First-principles data

formula  symmetry  system  method  result
InPS4  I-4  at 1 GPa  PBE  average electron effective mass 0.39 mₑ
tetragonal Cd2CaBaO4  P4/mmm, no. 123  -  PBE  formation energy from the elements -1.8 eV/atom
orthorhombic Co2MoTa  Cmmm, no. 65  -  PBEsol  Hill shear modulus 83.69 GPa; VRH Young's modulus 226.9 GPa; polycrystalline Poisson's ratio ν (Hill average) 0.355; longitudinal wave velocity of the polycrystalline aggregate 5.451 km/s; polycrystalline transverse sound velocity 2.581 km/s; Debye temperature derived from elastic moduli 367.3 K
TaNb2VO10  Pm  +1.5% uniaxial strain along [100]  PET-OMAD-S+D3(BJ) (machine-learned potential)  mean atomic volume 11 Å^3/atom
rhombohedral Al4As3  R-3m, no. 166  -  PBEsol  formation energy from the elements -0.2 eV/atom
sellaite (magnesium difluoride)  -  -1.2% equibiaxial strain in (001)  r2SCAN+D3(BJ)  total energy per atom referenced to zero strain 1.992 meV per atom; mean biaxial stress (tension positive) -2.523 GPa
C14 ZrMn2  P63/mmc  +1.5% uniaxial strain along [11-20]  PBEsol  electronic DOS in a window of about ±0.4 eV centered on the Fermi energy 1.293 states/eV per atom; spin polarization P close to the Fermi level 11.78 %; maximum site-projected spin moment 0.810 μB; total energy per atom referenced to zero strain 0.960 meV per atom; uniaxial stress (tension positive) 1.400 GPa
rhombohedral GaInO3  R-3, no. 148  at a pressure of 4 GPa  GLLB-SC  average electron effective mass 0.25 mₑ
tetragonal aluminum orthotantalate  P-4m2, no. 115  -  PBEsol  calculated band-gap energy 3.0 eV
orthorhombic PdPtSi2  Pmn21, no. 31  at a pressure of 3 GPa  PBE  electronic DOS in a window of about ±0.2 eV centered on the Fermi energy 0.238 states/eV per atom
Ti4Fe2CN  P-3m1  -  PBEsol  formation energy from the elements -0.7 eV/atom
NaAgCl2  P3m1  -  vdW-DF2  mean atomic volume 24 Å^3/atom
Pt3PdSi4  Pm  +1.5% uniaxial strain along [100]  PBEsol  mean atomic volume 15 Å^3/atom
MoW3S8  -  two-dimensional structure, uniaxially strained in-plane by -2%, normal to a shortest lattice vector  HSE06@PBE  calculated band-gap energy 2.4 eV
HfZr3O8  P-4m2  -  PBEsol  a-axis lattice constant 3.580 Å; c-axis length 10.34 Å; theoretical density 7.272 g/cm^3; average nearest-neighbor distance 2.072 Å; distance from zirconium to the closest atom in its first coordination shell 2.073 Å; longest Zr–neighbour distance in the first coordination sphere 2.074 Å
GeSnSSe3  -  two-dimensional structure  HSEsol  calculated direct band gap 0.988 eV